crystal, space group, theory, result
O8 Si3 Sn1, P3221, HSE06, calculated smallest direct gap 5.66 eV; density 3.21 g/cm³; formation energy with respect to competing phases 103 meV per atom
O4 Sb1 Y1, P-1, DD-r2SCANH with spin-orbit coupling, "bandgap difference (lowest direct − fundamental, DD-r2SCANH) 0.08 eV"